{"compound": "ScNbGe", "space_group": "No. 139", "system": "neutral vacancy on the germanium sublattice, relative to the pure elements, supercell of 30 atoms", "method": "PET-MAD-S 1.6 (machine-learned potential)", "defect formation enthalpy ΔHf [eV]": 3.6}